First-principles data

We ran r2SCAN on Sc₃Sb₂Te [No. 71] and found that its resistivity temperature coefficient α at 300 K is 0.37 % per K, its electrical resistivity at 77 K is 2.9 uOhm cm, its 8 nm wire resistivity at 300 K along the best of three axes is 34 uOhm cm, its current-weighted electron mean free path at 300 K is 11 nm, its τ_Drude (300 K) is 17 fs and its electronic heat conductivity λe at 300 K by the Wiedemann–Franz–Lorenz law is 35 W m⁻¹ K⁻¹. We ran r2SCAN on Ga₃RuTm [No. 221] and found that its resistivity temperature coefficient α at 300 K is 0.35 % per K, its electrical resistivity at 77 K is 5.7 uOhm cm, its 8 nm wire resistivity at 300 K along the best of three axes is 62 uOhm cm, its current-weighted electron mean free path at 300 K is 7.0 nm, its τ_Drude (300 K) is 11 fs and its electronic heat conductivity λe at 300 K by the Wiedemann–Franz–Lorenz law is 23 W m⁻¹ K⁻¹.